| crystal | symmetry | system | method | remark | result |
|---|---|---|---|---|---|
| Cu | Fm-3m | Mn-F pair (Mn on Cu's site and F on Cu's site), 108-site supercell, 4.59 Å apart, on lattice sites 4.37 Å apart, sharing no host neighbours | PBEsol on rescaled r2SCAN geometries | the same calculation in r2SCAN missed its lab check on indium's pairs in Cu and Ag | binding energy E_b (positive values indicate an attractive interaction) 0.023 eV |
| WF6 + SiHCl → W(SiHClF)F5 (insertion, gas phase) | - | - | PW6B95-D3(BJ)//ωB97X-D3(BJ) | the same calculation in ωB97M-V missed its lab check on transition metals' reaction enthalpies | enthalpy change from reactants to products at 298 K -166.5 kJ mol⁻¹ |
| h-boron nitride | - | complex of Mg incorporated on the B sublattice and N on the B site, at the experimental lattice parameters, charge state -1 | r2SCAN meta-GGA | - | N Bader charge (one atom, 1.0 Å from the defect center) -1.34 e; Bader charge on a single N atom at 1.8 Å from the defect centre, the lower of 2 distinct values there -2.20 e; N QTAIM charge (single atom, 1.8 Å from the defect centre, higher-valued of 2 site types there) -0.01 e; N Bader charge (one atom, 2.1 Å from the defect center) -1.52 e; average net Bader charge of 2 boron atoms at a distance of 2.2 Å from the defect centre 2.19 e; N Bader charge (one atom, 2.5 Å from the defect center) -2.19 e |
| amorphous In-Ga-O with In:Ga = 2:1 | - | In atom (bonded to 6 O at 2.10 to 2.46 Å), sample 6, generated by quenching, no defect introduced | HSE06 on r2SCAN geometries | such values missed their lab check, which had only other elements; a learned potential made the glass | indium-115 quadrupolar coupling C_Q 256 MHz |
| vitreous GeSe | - | reaction Ge-Ge + H2S → Ge-SH + H-Ge of one molecule with one Ge-Ge bond, typical 2.72 Å Ge–Ge bond, attacked Ge bonded to 2 Se and 1 Ge, leaving Ge to 2 Se and 2 Ge at angles 114°, 115°, 127° to the bond, in the product | r2SCAN+rVV10 | a learned potential made the glass; other bonds change too | Bader effective charge of the Ge being attacked 0.77 e; AIM charge on the departing germanium atom 0.78 e; Bader charge on the S atom of the molecule -0.54 e; transferred-H Bader charge -0.33 e |
| isolated Ir adatom on Al(111) under 3% biaxial tensile strain | - | - | r2SCAN+rVV10 | - | nearest Al neighbor distance in the transition-state geometry of the most favorable hop 2.31 Å; Δz from the clean surface's topmost atom, at the saddle point of the hop with the lowest activation energy 1.52 Å; Bader charge at the saddle point of the lowest-barrier hop -2.31 e; size of the adatom's Hirshfeld spin moment at the activated state of the easiest hop 0.00 μ_B |
| gas-phase dissociative ionization e⁻ + SbCl3(SMe2) → SbCl2(SMe2) + Cl⁺ + 2 e⁻ | - | - | B2GP-PLYP-D3(BJ)//ωB97X-D3(BJ) | not checked against measurements | thermodynamic threshold (T = 0 K) 16.28 eV |
| W (tungsten) | No. 229 | ordered substitutional alloy with Ir occupying 1/16 of the W sites, W15Ir cell in Pm-3m, no net charge, uniaxial-stress tension in [100], other stress components zero | r2SCAN meta-GGA | - | true tensile stress σ at ε = 1% 3.85 GPa; true tensile stress σ at ε = 2.5% 9.07 GPa; true tensile stress σ at ε = 5% 16.2 GPa; true tensile stress σ at ε = 7.5% 21.4 GPa; true tensile stress σ at ε = 10% 24.5 GPa; true tensile stress σ at ε = 12.5% 25.6 GPa |